Simulation summary

DFT-HSE06 run on Al7BN8 (Cm), Mo on B's site, an ordered alloy (remark: less sure for a partly filled d or f shell; the host's gap may be too narrow) finished: charge-state transition level (+3/+2) referenced to the VBM = 0.79 eV, charge-state transition level (+3/+2) under the CBM = 4.26 eV, charge-state transition level (+2/+1) referenced to the VBM = 1.35 eV, charge-state transition level (+2/+1) under the CBM = 3.71 eV, charge-state transition level (+1/0) referenced to the VBM = 3.25 eV, charge-state transition level (+1/0) under the CBM = 1.80 eV
G0W0@r²SCAN + r²SCAN+rVV10 relaxation energies run on 2H-tungsten disulfide (P6₃/mmc), Ga_{W} (remark: a lower state may be missing; not converged with the cell's size; not checked against measurements) finished: charge-state transition level (-1/-2) referenced to the VBM = 0.92 eV
DFT-r2SCAN run on 4H-silicon carbide, Ta_{Si}, in its lowest form at each charge (remark: one charge would lose its carrier to a band; not checked against measurements) finished: charge-state transition level (0/-1) referenced to the VBM = 2.67 eV, pressure coefficient of ε(0/-1) − E_V = 5 meV/GPa, rate of change with pressure of E_C − E_T for the (0/-1) level = -3 meV/GPa
r²SCAN with HSE06 band edges run on YAG (Y3Al5O12) (Ia-3d), Ta on Y's site (remark: spin-orbit coupling matters here, and is left out; less sure for a partly filled d or f shell; the host's gap may be too narrow) finished: charge-state transition level (+2/+1) referenced to the VBM = 3.56 eV, charge-state transition level (+2/+1) under the CBM = 2.69 eV, charge-state transition level (+1/0) referenced to the VBM = 4.99 eV, charge-state transition level (+1/0) under the CBM = 1.27 eV
rev-vdW-DF2 run on W adatom on the Se side of free-standing monolayer Janus 2H-WSSe (remark: the same atoms are lower as another defect; such values missed their lab check) finished: charge-state transition level (0/-1) referenced to the VBM = 1.71 eV, charge-state transition level (0/-1) under the CBM = 0.03 eV, (0/-1) transition level referenced to vacuum = -3.93 eV
DFT-r2SCAN run on hexagonal gallium nitride, Ga_{N}, in its lowest form at each charge (remark: not checked against measurements) finished: charge-state transition level (0/-1) referenced to the VBM = 2.15 eV, pressure coefficient of ε(0/-1) − E_V = 8 meV/GPa, rate of change with pressure of E_C − E_T for the (0/-1) level = 27 meV/GPa
dielectric-dependent range-separated hybrid r²SCAN run on H on S's site in free-standing monolayer 1T-HfS2 (remark: a shallow level, mostly set by the cell's size; depends on the cell's size; such values missed their lab check) finished: charge-state transition level (+1/0) referenced to the VBM = 2.37 eV, charge-state transition level (+1/0) under the CBM = 0.68 eV, (+1/0) transition level referenced to vacuum = -5.12 eV
DD-r²SCAN run on bixbyite indium oxide (Ia3̄), P_{O}, net spin 1 μB at charge +4 and 0 μB at charge +3 (remark: it has rearranged away from the named sites; one charge is never the lowest (negative U)) finished: charge-state transition level (+4/+3) referenced to the VBM = 1.91 eV, charge-state transition level (+4/+3) under the CBM = 1.61 eV